DFT results

formula	system	functional	remark	log10 of the uptake rate on TiN(100) over that on SiO2 (250 °C)	log10 of the uptake rate on TiN(100) over that on SiO2 (400 °C)
bare TiN(100) versus amorphous SiO2 with 4.1 OH per nm²	initial uptake of MoCl5 after the inhibitor dichlorodimethylsilane (100 Pa; a layer with a one-molecule gap in each cell wherever it stays), P_prec = 10 Pa	transition-state theory on optB88-vdW//r²SCAN+rVV10 (no better than guessing on published processes)	r2SCAN+rVV10 missed its lab check on sticking probabilities; first steps on ideal surfaces, not a film's selectivity; one patch of a glass that a learned potential made; the slab has a lower form; this approach missed its lab check on selectivity; uptake on SiO2 may be too low; uptake on TiN(100) may be too high	0.0	5.6